{"formula": "MgAu5Bi", "sg": "P4/mmm", "xc": "HSE", "calculated VBM–CBM gap [eV]": 0.00}